With rev-vdW-DF2, we obtain for SiH2Cl adsorbed on Mo/Si-terminated tetragonal MoSi2(110) a minimum Si-Si bond length between adsorbate and surface of 2.33 Å, a shortest Si–Mo bond length between adsorbate and surface of 2.57 Å, a shortest H–Mo bond length between adsorbate and surface of 1.84 Å, a longest Si-H bond length in the adsorbate of 1.70 Å and a d(Si–Cl) in the adsorbate of 2.11 Å.

With rev-vdW-DF2, we obtain for atomic Si adsorbed on Si-terminated C49-TiSi2(021) (axes a < c < b) a minimum Si-Si bond length between adsorbate and surface of 2.26 Å and a shortest Si–Ti bond length between adsorbate and surface of 3.02 Å.